Calculated properties

[PET-MAD-S 1.6 (machine-learned potential)] AlAs (aluminum arsenide), +1.5% uniaxial strain along [001]: energy relative to the unstrained cell = 1.218 meV/atom, uniaxial stress, positive in tension = 1.125 GPa
[DFT (PBE)] Co-Ag-Cu compound Co5AgCu2 (space group Pm), +1.6% biaxial strain in the (100) plane, other dimensions held (remark: doubtful): energy relative to the unstrained cell = 6.599 meV/atom
[GFN1-xTB (tight binding)] CN5Ti6 (space group P2/m), -1.5% uniaxial strain along [010]: energy relative to the unstrained cell = 1.729 meV/atom, uniaxial stress, positive in tension = -4.496 GPa
[DFT (PBE)] Ba2ZrSnO6 (barium zirconium tin oxide) (space group Fm-3m), +2% biaxial strain in the (001) plane (remark: doubtful): energy relative to the unstrained cell = 9.846 meV/atom
[MACE-MPA-0+D3(BJ) (machine-learned potential)] MgCdZn2O4 (space group R3m), +1.5% biaxial strain in the (11-20) plane: energy relative to the unstrained cell = 3.494 meV/atom, mean in-plane stress, positive in tension = 2.869 GPa
[r²SCAN+D3(BJ)] BiSbSeTe2 (space group Cm), +4.5% biaxial strain in the (001) plane, other dimensions held: energy relative to the unstrained cell = 23.21 meV/atom, mean in-plane stress, positive in tension = 2.243 GPa
[DFT (PBEsol)] Ta3VO10 (space group Amm2), +1.6% biaxial strain in the (001) plane, other dimensions held: energy relative to the unstrained cell = 5.097 meV/atom, mean in-plane stress, positive in tension = 3.055 GPa
[DFT (PBEsol)] Ag-Au-Cu-Sn compound Ag3AuCu2Sn2 (space group Amm2), -1.5% biaxial strain in the (001) plane (remark: doubtful): energy relative to the unstrained cell = 2.226 meV/atom